First-principles data

formula; theory; remark; activation energy from the adsorbed reactant [eV]
CCOH* → CCO* + H* on Ru(0001); optB88-vdW//rev-vdW-DF2; the same calculation in rev-vdW-DF2 missed its lab check; 1.05